Calculated properties

orthorhombic Ga1 In1 P1 Sb1 (Pmm2, No. 25) was studied in GGA-PBEsol, where its cell length a equals 4.186 angstrom, its lattice parameter b equals 4.254 angstrom and its c equals 6.030 angstrom. K8Sn3SiO12 (Pm) was studied in r²SCAN (remark: doubtful: the cell and its end members may not have kept one structure), where its excess enthalpy over a mechanical mixture of Pnma K2SnO3 and Pnma K2SiO3 equals 27.77 meV/atom. The (010) surface plane of monoclinic As1 Nb2 P1 (Pc, No. 7) (9.6 Å film) was studied in r2SCAN+D3(BJ)-ATM, where its ionisation energy equals 4.02 eV. ZnTe (F-43m) was studied in GGA-PBE, where its E_f equals -0.46 eV atom⁻¹. When it is measured, the formation enthalpy is -120.5 kJ/mol (zincblende, 298 K). Within GGA-PBE, Zr_Nb (6-fold site) in hexagonal C3 In1 Nb4 (P6_3/mmc, No. 194) (12.5% Zr) is found to have an electronic DOS in a window of about ±0.4 eV centered on the Fermi energy of 0.258 states/eV per atom. Within rev-vdW-DF2, Zr substituting for Sn in SnPtSe4 (P2/m) (1 in 4) is found to have an electronic DOS in a window of about ±0.4 eV centered on the Fermi energy of 0.188 states/eV per atom. tetragonal Al1 N1 (I4/mmm, No. 139) (under -2% of biaxial strain in the (001) plane) was studied in GGA-PBE, where its cell length a equals 2.820 angstrom and its c equals 4.153 angstrom. Within GGA-PBE, Pd_Pt in tetragonal Fe1 Ni1 Pt1 Ta1 (P4mm, No. 99) (25% Pd) is found to have an electronic DOS in a window of about ±0.4 eV centered on the Fermi energy of 0.970 states/eV per atom, a near-EF spin polarization of -38.45 %, a net spin magnetization integrated over the cell of 13.25 Bohr magnetons and a maximum spin magnetic moment on a single atom of 2.881 Bohr magnetons.